First-principles data

Compound & Symmetry & System & Functional & Remark & Result \\
\hline
ScIr$_{2}$Al(100) slab & Fm$\bar{3}$m & - & r²SCAN & - & vacuum work function 3.96 eV \\
TbGa$_{3}$(0001) slab & P6$_{3}$/mmc & - & r²SCAN & - & surface energy γ 1.19 J/m2 \\
HgMnTeO$_{6}$ & P321 & - & r²SCAN+U & - & K$_{0}$ 153 GPa \\
LaLu(BO3)2 & Pmc21 & (101) surface & r²SCAN & - & surface energy γ 0.98 J/m2 \\
Ba$_{5}$Bi$_{2}$S$_{2}$(131) slab & Cmc2$_{1}$ & - & r²SCAN+rVV10 & - & surface energy γ 0.49 J/m2 \\
NaSbO$_{2}$(OH)$_{2}$ & C2/m & - & r²SCAN+rVV10 & - & V/N 10.9 A^3/atom \\
Y$_{3}$TaO$_{7}$(110) slab & Cmcm & - & r²SCAN & - & surface energy γ 1.22 J/m2 \\
TiNbTc(110) slab & I4mm & - & r²SCAN & - & surface energy γ 2.45 J/m2 \\
Cu$_{5}$Hg$_{2}$BeGe$_{2}$Te$_{10}$(010) slab & C2 & - & RPBE & - & DFT (RPBE) adsorption energy for H* 1.03 eV; RPBE-calculated adsorption energy E$_{ads}$ for CO -0.45 eV; RPBE adsorption energy difference ΔE_H − ΔE_CO 1.48 eV \\
SrSn$_{2}$Bi & R$\bar{3}$m & neutral Bi-site vacancy & r²SCAN+rVV10 & - & net magnetic moment of the vacancy supercell relative to the pristine supercell 0.00 Bohr magnetons \\
Co$_{32}$Si$_{15}$B & Cm & - & r²SCAN & - & maximum local magnetic moment 1.54 Bohr magnetons; μ_0M_s 0.60 T; magnitude of the spin polarization at the Fermi level 34 %; energy advantage of parallel spin alignment over the best alternative arrangement 14 meV per magnetic atom \\
SrAl2O4 & P21 & (100) surface & band alignment in G0W0 (on r²SCAN's bands) & from the mean of two faces 1.4 eV apart; about 0.6 eV more on a face of like energy & ionisation potential of the most stable crystal face from one-shot GW 8.48 eV; one-shot GW electron affinity at the most stable facet 1.08 eV \\
Nb$_{2}$Co$_{2}$AlSb(112) slab & P$\bar{4}$m2 & no spin & r²SCAN & - & surface energy γ 2.25 J/m2 \\
Ir6Pt2B8Br3 & P-1 & - & r²SCAN & - & elastic shear modulus 24 GPa; Young's modulus of elasticity 62 GPa \\
K$_{6}$Si$_{2}$H$_{5}$S$_{4}$F & P2$_{1}$ & - & HSE06 & - & computed direct gap E$_{g}$^dir 4.42 eV; crystal density 1.78 g/cm3; energy relative to competing phases 35 meV/atom \\
SrCdB$_{8}$O$_{14}$ & Pm & - & r²SCAN & - & Young's modulus of elasticity 282 GPa \\
Sc$_{2}$MoO$_{6}$ & P321 & - & r²SCAN & - & computed energy gap 2.68 eV \\
NaAlTe$_{2}$ & I4/mcm & - & r²SCAN+rVV10 & - & crystal density 4.42 g/cm3; energy relative to competing phases -5 meV/atom; cohesive energy E$_{c}$ 3.28 eV/atom \\
CaNiO$_{3}$ & R$\bar{3}$ & - & r²SCAN+U+rVV10 & - & computed direct gap E$_{g}$^dir 1.81 eV \\
Cu4CoI5 & P1 & - & r²SCAN & - & elastic shear modulus 13 GPa; Young's modulus of elasticity 36 GPa \\
GeSiSb2As2 & P3m1 & - & r²SCAN & - & formation enthalpy 0.02 eV/atom \\
K$_{2}$NaMoO$_{5}$ & Pbcm & - & r²SCAN+U & - & V/N 17.2 A^3/atom \\
SrY$_{3}$GaS$_{3}$ & Pm$\bar{3}$m & - & r²SCAN & - & V/N 23.8 A^3/atom \\
CaYGaGeTe$_{2}$(0001) slab & R$\bar{3}$m & - & r²SCAN+rVV10 & - & vacuum work function 5.93 eV \\
MgZnSiO$_{4}$ & Imma & - & r²SCAN & - & K$_{0}$ 181 GPa \\
GaOF & Pmmn & - & rev-vdW-DF2 & - & crystal density 5.17 g/cm3; energy relative to competing phases 56 meV/atom \\
CuPd(HCO$_{3}$)(NO$_{3}$)$_{3}$(100) slab & P2$_{1}$ & - & r²SCAN+U+rVV10 & - & ionization potential 6.86 eV \\
FeRhAl$_{2}$ & I4/mmm & - & r²SCAN & - & maximum local magnetic moment 2.16 Bohr magnetons; μ_0M_s 0.00 T; magnitude of the spin polarization at the Fermi level 0.00 %; energy advantage of parallel spin alignment over the best alternative arrangement -119 meV per magnetic atom \\
MnRh$_{4}$Ga$_{3}$(100) slab & Fd$\bar{3}$m & - & r²SCAN & - & surface energy γ 2.16 J/m2 \\
Dy$_{4}$Mg$_{7}$Ge$_{6}$ & C2/m & - & r²SCAN & - & formation enthalpy -0.61 eV/atom \\
wurtzite-stannite Ag$_{2}$HgSnS$_{4}$(010) slab & - & - & r²SCAN+rVV10 & - & ionization potential 5.63 eV \\
WMoGa2B2 & Pmmn & - & r²SCAN & - & elastic shear modulus 137 GPa; Young's modulus of elasticity 345 GPa \\